Calculations on NbSnS<sub>4</sub> [P2/m] with PBE+D3(BJ) yield a shortest bond length from S to its first coordination sphere of 2.466 Å and a largest S–ligand distance in the first coordination shell of 2.631 Å.

Calculations on SnCdSSe [Pm] with rev-vdW-DF2 yield a shortest bond length from S to its first coordination sphere of 2.720 Å and a largest S–ligand distance in the first coordination shell of 3.168 Å.

With PBE+D3(BJ), we obtain for NbWS<sub>4</sub> [Cm] a shortest bond length from S to its first coordination sphere of 2.406 Å and a largest S–ligand distance in the first coordination shell of 2.465 Å.

Calculations on TiSn3S4Se4 [C2/m] with r²SCAN yield a shortest bond length from S to its first coordination sphere of 2.466 Å and a largest S–ligand distance in the first coordination shell of 2.595 Å.

Calculations on WMoS2Se2 [Cm] with r2SCAN+D3(BJ) yield a shortest bond length from S to its first coordination sphere of 2.390 Å and a largest S–ligand distance in the first coordination shell of 2.415 Å.

Calculations on Cd<sub>2</sub>Zn<sub>6</sub>S<sub>7</sub>Se [Cm] with PBEsol yield a shortest bond length from S to its first coordination sphere of 2.307 Å and a largest S–ligand distance in the first coordination shell of 2.519 Å.

With PBE+D3(BJ), we obtain for W<sub>2</sub>S<sub>3</sub>Se [Cm] a shortest bond length from S to its first coordination sphere of 2.403 Å and a largest S–ligand distance in the first coordination shell of 2.414 Å.

Calculations on MnPS<sub>3</sub> [C2/m] with r2SCAN+rVV10 yield a shortest bond length from S to its first coordination sphere of 2.025 Å and a largest S–ligand distance in the first coordination shell of 2.026 Å.

Calculations on Ge<sub>8</sub>SSe<sub>3</sub>Te<sub>4</sub> [Pm] with rev-vdW-DF2 yield a shortest bond length from S to its first coordination sphere of 2.416 Å and a largest S–ligand distance in the first coordination shell of 2.558 Å.

Calculations on Cd4S3Se [Cm] with PBE yield a shortest bond length from S to its first coordination sphere of 2.565 Å and a largest S–ligand distance in the first coordination shell of 2.593 Å.

With PBEsol, we obtain for NiCuSe<sub>2</sub>S<sub>2</sub> [P2/m] a shortest bond length from S to its first coordination sphere of 2.107 Å and a largest S–ligand distance in the first coordination shell of 2.500 Å.

With rev-vdW-DF2, we obtain for Pt3S2Se4 [C2/m] a shortest bond length from S to its first coordination sphere of 2.406 Å and a largest S–ligand distance in the first coordination shell of 2.427 Å.